| formula | symmetry | system | method | remark | result |
|---|---|---|---|---|---|
| Sc-La-Y compound ScLa₂Y | I4̄m2 | - | DFT-r2SCAN | doubtful: the average over energy may be far from the value at the Fermi level itself, and can even change the other way | density of states within about 0.2 eV of the Fermi energy 1.825 states/eV per atom |
| Ti-Zn-Sn compound Ti₂ZnSn | P4/mmm | - | DFT-r2SCAN | - | intrinsic resistivity at 300 K 38.0 uOhm cm |
| rubidium sodium zinc sulfide RbNaZnS₂ | C2/c | same cell size and shape as CsNaZnS₂ | DFT-r2SCAN | - | minimum optical phonon frequency ω_min at the Γ point (imaginary modes negative) 32.11 1/cm; ε∞ (isotropic average) 3.682; long-wavelength index of refraction (isotropic average) 1.919 |
| gallium niobium oxide GaNbO₄ | I4̄ | same cell size and shape as GaVO₄ | HSE06+BSE | - | binding energy of the lowest zero-momentum exciton 2.240 eV; lowest dipole-allowed exciton energy 4.655 eV; BSE refractive index at 589 nm 1.749 |
| zinc tantalum selenide ZnTa₂Se₆ | P4₂/mnm | - | OFR2 | doubtful: it includes the strain energy of another functional's geometry | ΔHf -0.57 eV atom⁻¹ |
| zirconium cobalt boride ZrCo₃B | Pm3̄m | - | HSE12s | - | calculated band gap Eg 0.00 eV |
| Ba₄PO | P2/m | - | DFT-PBEsol | - | calculated band gap Eg 0.00 eV |
| GaAlInB2N5 | Cm | - | MACE-MPA-0 (machine-learned potential) | doubtful: the cell and its end members may not have kept one structure | energy of mixing ΔE_mix (reference states: GaAl₂B₂N₅ and GaIn₂B₂N₅, both in space group Cm) 23.29 meV per atom |
| HfInTe2 | R-3m | on the lattice of HfInSe2 | OFR2 | - | density of states within about 0.2 eV of the Fermi energy 0.463 states/eV per atom; Fermi velocity averaged over the Fermi surface 6.670 10⁵ m/s |
| CdNa₂STe | P3m1 | - | mBJ | - | mh* (harmonic average over directions) 0.508 m_0 |
| mercury gallium iodide HgGaI₄ | P1̄ | - | r2SCAN+D3(BJ) | - | ΔHf -0.73 eV atom⁻¹ |
| Ta-Ni-Ir compound Ta₂Ni₃Ir | R3̄m | - | vdW-DF-C09 | - | V/N 13.3 Å^3/atom |